First-principles data

With HSE06+D3(BJ), we obtain for TiSnPtS6 (R3) a calculated band-gap energy of 1.2 eV.
With MEAM (force field), we obtain for fluorite-type PtAl2 (Fm-3m) (+2.25% shear strain between [001] and [110]) (remark: without LO-TO splitting) a highest phonon wavenumber at q = 0 (without LO–TO splitting) of 407 1/cm.
Calculations on Sc2Au3Ag (P4mm) with LAK yield a calculated band-gap energy of 0.0 eV.
With M06-SX, we obtain for BSi2P (I-42d) (under an applied pressure of 4 GPa) a calculated band-gap energy of 0.8 eV.